Computed values

* elementary step NH2N* + * → NH2* + N* on Ru(10-11): harmonic transition-state theory on RPBE//rev-vdW-DF2 log10 of the forward rate constant in s⁻¹ (200 °C) 6.4, log10 of the forward rate constant in s⁻¹ (300 °C) 7.5, log10 of the forward rate constant in s⁻¹ (400 °C) 8.2, log10 of the backward rate constant in s⁻¹ (300 °C, per site at unit coverages) -6.8
* elementary step CH3CO* + * → CH2CO* + H* on Mo(110): harmonic transition-state theory on optB88-vdW//rev-vdW-DF2 (remark: the same calculation in rev-vdW-DF2 missed its lab check on barriers) log10 of the forward rate constant in s⁻¹ (200 °C) 8.4, log10 of the forward rate constant in s⁻¹ (300 °C) 9.1, log10 of the forward rate constant in s⁻¹ (400 °C) 9.6, log10 of the backward rate constant in s⁻¹ (300 °C, per site at unit coverages) 7.0
* reaction Mo(OH)* → Mo* + OH* on Si-terminated hexagonal MoSi2(10-11): harmonic transition-state theory on r2SCAN+rVV10//rev-vdW-DF2 (remark: the same calculation in rev-vdW-DF2 missed its lab check on barriers; the saddle has no imaginary mode on a rigid slab) log10 of the forward rate constant in s⁻¹ (200 °C) 2.4, log10 of the forward rate constant in s⁻¹ (300 °C) 4.0, log10 of the forward rate constant in s⁻¹ (400 °C) 5.1, log10 of the backward rate constant in s⁻¹ (300 °C, per site at unit coverages) 9.1
* Zn(C2H5)* + H* → Zn* + C2H6* on the Rh(111) surface: harmonic transition-state theory on RPBE//rev-vdW-DF2 (remark: a lower path, on which other bonds change too, may exist) log10 of the forward rate constant in s⁻¹ (200 °C, per site at unit coverages) -1.8, log10 of the forward rate constant in s⁻¹ (300 °C, per site at unit coverages) 0.7, log10 of the forward rate constant in s⁻¹ (400 °C, per site at unit coverages) 2.5, log10 of the backward rate constant in s⁻¹ (300 °C, per site at unit coverages) 1.0
* elementary step CCHCHCHCO* + * → CCHCHCHC* + O* on Ni(111): harmonic transition-state theory on rev-vdW-DF2 (remark: this method missed its lab check on barriers) log10 of the forward rate constant in s⁻¹ (200 °C) 4.5, log10 of the forward rate constant in s⁻¹ (300 °C) 6.0, log10 of the forward rate constant in s⁻¹ (400 °C) 7.2, log10 of the backward rate constant in s⁻¹ (300 °C, per site at unit coverages) 0.4
* dissociation of adsorbed cyclo[CCH(O)CHCH2CHCH] into cyclo[CCH(O)CHCHCHCH]* and H* on Ir(211): harmonic transition-state theory on optB88-vdW//rev-vdW-DF2 (remark: the same calculation in rev-vdW-DF2 missed its lab check on barriers) log10 of the forward rate constant in s⁻¹ (200 °C) 7.6, log10 of the forward rate constant in s⁻¹ (300 °C) 8.7, log10 of the forward rate constant in s⁻¹ (400 °C) 9.4, log10 of the backward rate constant in s⁻¹ (300 °C, per site at unit coverages) 4.3